the aqueous oxidation of the Si-Si bond of SiH2(OH)-Si(SiH3)2GeH3 (a cluster model of SiGe) by H2O2 (3 further explicit waters, etchant at 1 mol/L, multistep oxidation) was studied in ωB97M-V/C-PCM//B3LYP-D4 (remark: this method missed its lab check), where its overall free-energy barrier ΔG‡ (25 °C, largest climb from the reactants or any earlier minimum) equals 86.1 kJ/mol and its log10 of the reaction rate per bond in 1/s from the Eyring equation at 25 °C with 1 M etchant equals -2.3.
the aqueous cleavage of the Sb-O bond of Sb(OH)2-OSb(OH)2 (a cluster model of the native oxide of a III-V compound of Sb) by HF (3 further explicit waters, etchant at 1 mol/L, a second alternative to the lowest path found, associative path) was studied in LC-ωPBE-D3(BJ)/SMD//B3LYP-D4 (remark: this method missed its lab check; rough, as a constrained structure stands in for a saddle), where its overall free-energy barrier ΔG‡ (25 °C, largest climb from the reactants or any earlier minimum) equals 48.5 kJ/mol.
Within ωB97M-V/C-PCM//B3LYP-D4, the wet-etch step in which aqueous HF and H3O⁺ together break the Si-O bond of the SiGe oxide model Si(OH)3-OGe(OH)3 (3 further explicit waters, etchant at 1 mol/L, its parts already together, associative path) (remark: this method missed its lab check) is found to have an overall free-energy barrier ΔG‡ (25 °C, largest climb from the reactants or any earlier minimum) of 67.1 kJ/mol and a decadic logarithm of the Eyring–Polanyi rate per bond in s⁻¹ at 25 °C with the pre-formed etchant complex at 1 mol dm⁻³ of 1.0.
Within ωB97M-V/C-PCM//B3LYP-D4, the H3PO4-facilitated splitting of the Si–N linkage of Si(NH2)(OH)2-NH2 (a molecular model of silicon nitride) by water in aqueous media (3 further explicit waters, etchant at 1 mol/L, associative path) (remark: this method missed its lab check; ωB97M-V's Si-N barriers are far below those from measured etch rates) is found to have an overall free-energy barrier ΔG‡ (25 °C, largest climb from the reactants or any earlier minimum) of 20.6 kJ/mol and a log10 of the reaction rate per bond in 1/s from the Eyring equation at 25 °C with 1 M etchant of 9.2.
aqueous-phase scission of the silicon–germanium bond in Si(GeH3)3-GeH3 (a molecular model for SiGe) by the F⁻ ion (3 further explicit waters, etchant at 1 mol/L, associative path) was studied in ωB97M-V/SMD//B3LYP-D4 (remark: this method missed its lab check; ωB97M-V's barriers for Ge and SiGe are far above those from measured etch rates), where its overall free-energy barrier ΔG‡ (25 °C, largest climb from the reactants or any earlier minimum) equals 104.7 kJ/mol, its log10 of the reaction rate per bond in 1/s from the Eyring equation at 25 °C with 1 M etchant equals -5.5 and its log k_2 (Eyring, per bond, k_2 in M⁻¹ s⁻¹, 25 °C, infinite dilution) equals -5.5.
Within PBE0-D3(BJ)/SMD//B3LYP-D4, the Si-O bond-breaking reaction between the SiON model cluster Si(NH2)2(OH)-OSiH3 and water in aqueous solution (3 further explicit waters, in pure water, an alternative to the lowest path found, associative path) (remark: this method missed its lab check) is found to have an overall free-energy barrier ΔG‡ (25 °C, largest climb from the reactants or any earlier minimum) of 72.5 kJ/mol.
Si-H bond cleavage in SiH(SiH3)2-H (Si cluster model) by aqueous F⁻ (1 further explicit water, etchant at 1 mol/L, associative path) was studied in r2SCAN-D4/SMD//B3LYP-D4 (remark: this method missed its lab check; with so few waters the separated reactants lie too high, so the etchant seems too reactive), where its overall free-energy barrier ΔG‡ (25 °C, largest climb from the reactants or any earlier minimum) equals 66.1 kJ/mol and its log10 of the reaction rate per bond in 1/s from the Eyring equation at 25 °C with 1 M etchant equals 1.2.
the aqueous cleavage of the Si-N bond of SiF3-NHSiH3 (a cluster model of silicon nitride) by F⁻ (1 further explicit water, etchant at 1 mol/L, associative path) was studied in ωB97M-V/SMD//B3LYP-D4 (remark: this method missed its lab check; another path, with a much lower barrier, may be taken instead; with so few waters the separated reactants lie too high, so the etchant seems too reactive; ωB97M-V's Si-N barriers are far below those from measured etch rates), where its overall free-energy barrier ΔG‡ (25 °C, largest climb from the reactants or any earlier minimum) equals 70.5 kJ/mol and its log10 of the reaction rate per bond in 1/s from the Eyring equation at 25 °C with 1 M etchant equals 0.4.
Within PBE0-D3(BJ)/SMD//B3LYP-D4, the wet-etch step in which HCl in water breaks the Sc-O bond of the Sc2O3 cluster model Sc(OH)F(H2O)-OSc(OH)2(H2O) (3 further explicit waters, etchant at 1 mol/L, its parts already together, an alternative to the lowest path found, a path on which the metal first binds the new group) (remark: this method missed its lab check; the vibrations don't confirm a saddle; the metal has fewer neighbors than in many solids, so may react far more easily than its film; the metal may hold too few waters; ωB97M-V's barriers on metals are below measured ones; forms with a further bridge, which can be much lower, were left out) is found to have an overall free-energy barrier ΔG‡ (25 °C, largest climb from the reactants or any earlier minimum) of 55.8 kJ/mol.
Within PBE0-D3(BJ)/SMD//B3LYP-D4, the aqueous oxidation of the Ge-Ge bond of Ge(SiH3)2(OH)-GeH3 (a cluster model of SiGe) by HO2⁻ (3 further explicit waters, etchant at 1 mol/L, an alternative to the lowest path found, multistep oxidation) (remark: this method missed its lab check; ωB97M-V's barriers for Ge and SiGe are far above those from measured etch rates) is found to have an overall free-energy barrier ΔG‡ (25 °C, largest climb from the reactants or any earlier minimum) of 72.4 kJ/mol.
oxidative attack by H2O2 on the Ge–H bond of Ge(OH)3-H in water (3 further explicit waters, etchant at 1 mol/L, multistep oxidation) was studied in r2SCAN-D4/SMD//B3LYP-D4 (remark: this method missed its lab check; ωB97M-V's barriers for Ge and SiGe are far above those from measured etch rates), where its overall free-energy barrier ΔG‡ (25 °C, largest climb from the reactants or any earlier minimum) equals 91.9 kJ/mol and its log10 of the reaction rate per bond in 1/s from the Eyring equation at 25 °C with 1 M etchant equals -3.3.
Within r2SCAN-D4/SMD//B3LYP-D4, aqueous-phase scission of the tantalum–oxygen bond in TaO(OH)2-OTaO(OH)2 (a molecular model for Ta2O5) by the F⁻ ion (3 further explicit waters, etchant at 1 mol/L, an alternative to the lowest path found, a path on which the metal first binds the new group) (remark: this method missed its lab check; the metal has fewer neighbors than in many solids, so may react far more easily than its film; the metal may hold too few waters; ωB97M-V's barriers on metals are below measured ones; forms with a further bridge, which can be much lower, were left out) is found to have an overall free-energy barrier ΔG‡ (25 °C, largest climb from the reactants or any earlier minimum) of 48.8 kJ/mol.
Within r2SCAN-D4/SMD//B3LYP-D4, the aqueous cleavage of the Si-O bond of Si-OH at a corner of the cage Si4O6, whose other corners bear H (a cluster model of SiO2) by H3PO4 (3 further explicit waters, etchant at 1 mol/L, associative path) (remark: this method missed its lab check) is found to have an overall free-energy barrier ΔG‡ (25 °C, largest climb from the reactants or any earlier minimum) of 48.0 kJ/mol and a log10 of the reaction rate per bond in 1/s from the Eyring equation at 25 °C with 1 M etchant of 4.4.
Within PBE0-D3(BJ)/SMD//B3LYP-D4, the aqueous cleavage of the Ge-O bond of Ge(OH)3-OSiH3 (a cluster model of SiGe's oxide) by acetic acid (3 further explicit waters, etchant at 1 mol/L, an alternative to the lowest path found, associative path) (remark: this method missed its lab check) is found to have an overall free-energy barrier ΔG‡ (25 °C, largest climb from the reactants or any earlier minimum) of 67.3 kJ/mol.
the hydrolysis of the Si-Si bond in Si(OH)2F-SiH3 (a cluster model of silicon) in aqueous solution (3 further explicit waters, in pure water, associative path) was studied in r2SCAN-D4/SMD//B3LYP-D4 (remark: this method missed its lab check), where its overall free-energy barrier ΔG‡ (25 °C, largest climb from the reactants or any earlier minimum) equals 76.4 kJ/mol and its per-bond log10 TST rate (rate in s⁻¹) in water alone at T = 25 °C equals -0.6.
the aqueous cleavage of the Si-H bond of Si(OSiH3)3-H (a cluster model of silicon's native oxide) by HF2⁻ with NH4⁺ (3 further explicit waters, etchant at 1 mol/L, its parts already together, associative path) was studied in r2SCAN-D4/SMD//B3LYP-D4 (remark: this method missed its lab check), where its overall free-energy barrier ΔG‡ (25 °C, largest climb from the reactants or any earlier minimum) equals 65.0 kJ/mol and its decadic logarithm of the Eyring–Polanyi rate per bond in s⁻¹ at 25 °C with the pre-formed etchant complex at 1 mol dm⁻³ equals 1.4.
HF2⁻-induced splitting of the B–O bond in the borosilicate glass model B(OH)2-OSi(OH)3 under aqueous conditions (3 further explicit waters, etchant at 1 mol/L, associative path) was studied in DLPNO-CCSD(T)/CBS//B3LYP-D4 plus ωB97M-V/SMD solvation (remark: this method missed its lab check; a lower path may exist), where its overall free-energy barrier ΔG‡ (25 °C, largest climb from the reactants or any earlier minimum) equals 39.7 kJ/mol and its log10 of the reaction rate per bond in 1/s from the Eyring equation at 25 °C with 1 M etchant equals 5.8.
Within LC-ωPBE-D3(BJ)/SMD//B3LYP-D4, aqueous-phase scission of the silicon–oxygen bond in Si(OH)3-OSi(OH)3 (a molecular model for SiO2) by the F⁻ ion (2 further explicit waters, etchant at 1 mol/L, associative path) (remark: this method missed its lab check) is found to have an overall free-energy barrier ΔG‡ (25 °C, largest climb from the reactants or any earlier minimum) of 64.1 kJ/mol and a log10 of the reaction rate per bond in 1/s from the Eyring equation at 25 °C with 1 M etchant of 1.6.
the aqueous oxidation of the Si-Si bond of SiH3-SiH3 (a cluster model of silicon) by H2O2 with H3O⁺ (3 further explicit waters, etchant at 1 mol/L, its parts already together, one-step oxidation) was studied in ωB97M-V/C-PCM//B3LYP-D4 (remark: this method missed its lab check), where its overall free-energy barrier ΔG‡ (25 °C, largest climb from the reactants or any earlier minimum) equals 127.5 kJ/mol and its decadic logarithm of the Eyring–Polanyi rate per bond in s⁻¹ at 25 °C with the pre-formed etchant complex at 1 mol dm⁻³ equals -9.5.
Within ωB97M-V/SMD//B3LYP-D4, aqueous Ge–Si hydrolysis (cluster: Ge(SiH3)(OH)2-SiH3, model for: SiGe, reagent: H2O, assisting species: NH3) (3 further explicit waters, etchant at 1 mol/L, an alternative to the lowest path found, direct path with no adduct) (remark: this method missed its lab check; ωB97M-V's barriers for Ge and SiGe are far above those from measured etch rates) is found to have an overall free-energy barrier ΔG‡ (25 °C, largest climb from the reactants or any earlier minimum) of 111.4 kJ/mol.
Within ωB97M-V/C-PCM//B3LYP-D4, Hf–N bond cleavage in Hf(OH)3-NHHf(OH)3 (a cluster model of an oxidized hafnium nitride surface) by OH⁻ in aqueous solution (3 further explicit waters, etchant at 1 mol/L, hydrolysis) (remark: this method missed its lab check; the metal has fewer neighbors than in many solids, so may react far more easily than its film; the metal may hold too few waters; ωB97M-V's barriers on metals are below measured ones; forms with a further bridge, which can be much lower, were left out) is found to have an overall free-energy barrier ΔG‡ (25 °C, largest climb from the reactants or any earlier minimum) of 46.2 kJ/mol and a log10 of the reaction rate per bond in 1/s from the Eyring equation at 25 °C with 1 M etchant of 4.7.
Within LC-ωPBE-D3(BJ)/SMD//B3LYP-D4, the W–O bond-breaking reaction of WO2(OH)-OWO2OH (WO3 cluster model) in water with NH2OH as the O-nucleophile (3 further explicit waters, etchant at 1 mol/L, a path on which the metal first binds the new group) (remark: this method missed its lab check; rough, as its top isn't a saddle; B3LYP-D4 and ωB97M-V disagree, so the saddle may be misplaced; the metal has fewer neighbors than in many solids, so may react far more easily than its film; the metal may hold too few waters; ωB97M-V's barriers on metals are below measured ones; forms with a further bridge, which can be much lower, were left out) is found to have an overall free-energy barrier ΔG‡ (25 °C, largest climb from the reactants or any earlier minimum) of 67.6 kJ/mol and a log10 of the reaction rate per bond in 1/s from the Eyring equation at 25 °C with 1 M etchant of 1.0.
the aqueous cleavage of the Si-N bond of Si(NH2)3-NHSiH3 (a cluster model of silicon nitride) by water (helped by ethylenediamine) (3 further explicit waters, etchant at 1 mol/L, an alternative to the lowest path found, associative path) was studied in r2SCAN-D4/SMD//B3LYP-D4 (remark: this method missed its lab check; ωB97M-V's Si-N barriers are far below those from measured etch rates), where its overall free-energy barrier ΔG‡ (25 °C, largest climb from the reactants or any earlier minimum) equals 54.7 kJ/mol.
Within ωB97M-V/C-PCM//B3LYP-D4, the rupture of the Si–H bond in SiHF2-H on reaction with F⁻ in aqueous medium (3 further explicit waters, etchant at 1 mol/L, associative path) (remark: this method missed its lab check) is found to have an overall free-energy barrier ΔG‡ (25 °C, largest climb from the reactants or any earlier minimum) of 96.5 kJ/mol and a log10 of the reaction rate per bond in 1/s from the Eyring equation at 25 °C with 1 M etchant of -4.1.
Within ωB97M-V/C-PCM//B3LYP-D4, aqueous F⁻ attack on cluster-modeled low-k organosilicate (Si(CH3)2(OH)-CH3) with Si-C bond rupture (3 further explicit waters, etchant at 1 mol/L, direct path with no adduct) (remark: this method missed its lab check) is found to have an overall free-energy barrier ΔG‡ (25 °C, largest climb from the reactants or any earlier minimum) of 167.1 kJ/mol and a log10 of the reaction rate per bond in 1/s from the Eyring equation at 25 °C with 1 M etchant of -16.5.
Si–C scission (cluster: Si(CH3)2(OH)-CH3, model for: low-k OSG, etchant: aq. HF2⁻) (3 further explicit waters, etchant at 1 mol/L, an alternative to the lowest path found, dissociative path) was studied in PBE0-D3(BJ)/SMD//B3LYP-D4 (remark: this method missed its lab check; rough, as a constrained structure stands in for a saddle), where its overall free-energy barrier ΔG‡ (25 °C, largest climb from the reactants or any earlier minimum) equals 173.7 kJ/mol.
Within r2SCAN-D4/SMD//B3LYP-D4, the aqueous cleavage of the Si-O bond of Si(OSi(OH)3)(OH)2-OSi(OH)3 (a cluster model of SiO2) by HF2⁻ (3 further explicit waters, etchant at 1 mol/L, an alternative to the lowest path found, associative path) (remark: this method missed its lab check) is found to have an overall free-energy barrier ΔG‡ (25 °C, largest climb from the reactants or any earlier minimum) of 43.1 kJ/mol.
Si-Ge bond oxidation by HO2⁻(aq) (Si(OSiH3)2(GeH3)-GeH3 cluster, model for SiGe under native oxide) (3 further explicit waters, etchant at 1 mol/L, multistep oxidation) was studied in LC-ωPBE-D3(BJ)/SMD//B3LYP-D4 (remark: this method missed its lab check; rough, as its top isn't a saddle; ωB97M-V's barriers for Ge and SiGe are far above those from measured etch rates), where its overall free-energy barrier ΔG‡ (25 °C, largest climb from the reactants or any earlier minimum) equals 36.3 kJ/mol and its log10 of the reaction rate per bond in 1/s from the Eyring equation at 25 °C with 1 M etchant equals 6.4.
the nucleophilic cleavage by F⁻ of the Si–N bond in the Si(OH)3-NH2 cluster model of Si3N4 in aqueous media (2 further explicit waters, etchant at 1 mol/L, associative path) was studied in r2SCAN-D4/SMD//B3LYP-D4 (remark: this method missed its lab check; ωB97M-V's Si-N barriers are far below those from measured etch rates), where its overall free-energy barrier ΔG‡ (25 °C, largest climb from the reactants or any earlier minimum) equals 35.4 kJ/mol and its log10 of the reaction rate per bond in 1/s from the Eyring equation at 25 °C with 1 M etchant equals 6.6.
Within ωB97M-V/SMD//B3LYP-D4, the aqueous cleavage of the Sn-O bond of Sn(OH)3-OGa(OH)2(H2O) (a cluster model of an oxide of In, Ga, Zn or Sn, such as IGZO or ITO) by H3PO4 (3 further explicit waters, etchant at 1 mol/L, a second alternative to the lowest path found, a path on which the metal first binds the new group) (remark: this method missed its lab check; the metal has fewer neighbors than in many solids, so may react far more easily than its film; the metal may hold too few waters; ωB97M-V's barriers on metals are below measured ones; forms with a further bridge, which can be much lower, were left out) is found to have an overall free-energy barrier ΔG‡ (25 °C, largest climb from the reactants or any earlier minimum) of 60.9 kJ/mol.
Within DLPNO-CCSD(T)/CBS//B3LYP-D4 plus ωB97M-V/SMD solvation, Si–Si oxidation in Si(SiH3)(OH)2–SiH3 (Si cluster model) by CH3COOOH(aq) (3 further explicit waters, etchant at 1 mol/L, multistep oxidation) (remark: this method missed its lab check) is found to have an overall free-energy barrier ΔG‡ (25 °C, largest climb from the reactants or any earlier minimum) of 80.5 kJ/mol and a log10 of the reaction rate per bond in 1/s from the Eyring equation at 25 °C with 1 M etchant of -1.3.
Within PBE0-D3(BJ)/SMD//B3LYP-D4, the hydrolysis of the Si–O bond of Si(CH3)3-OCH2CH3 in aqueous solution (3 further explicit waters, in pure water, direct path with no adduct) (remark: this method missed its lab check) is found to have an overall free-energy barrier ΔG‡ (25 °C, largest climb from the reactants or any earlier minimum) of 143.3 kJ/mol and a per-bond log10 TST rate (rate in s⁻¹) in water alone at T = 25 °C of -12.3.